Simulation summary

harmonic transition-state theory on RPBE//rev-vdW-DF2 gives CH2C(C)C(CHC)CHCHCC* → CCHCCHCHCC* + CH2CC* on Ru(10-11) a log10 of the forward rate constant in s⁻¹ (200 °C) of 3.1, a log10 of the forward rate constant in s⁻¹ (300 °C) of 4.7, a log10 of the forward rate constant in s⁻¹ (400 °C) of 5.8 and a log10 of the backward rate constant in s⁻¹ (300 °C, per site at unit coverages) of 0.6.
harmonic transition-state theory on RPBE//rev-vdW-DF2 predicts that the reaction MoCl5* → MoCl4* + Cl* on Mo(110) precovered with 8.0 Cl per nm² (1.12 nm² cell) (remark: the layer rearranges into a higher form than its reference, and a lower one may exist; an adsorbed state may be short-lived; the barrier may be too high, as the path starts above the reactants' lowest state; the barrier may be too low, as DFT didn't follow the whole path; the reactant is unbound in this method, so this means little) has a log10 of the forward rate constant in s⁻¹ (200 °C) of -5.7, a log10 of the forward rate constant in s⁻¹ (300 °C) of -2.9 and a log10 of the forward rate constant in s⁻¹ (400 °C) of -0.9.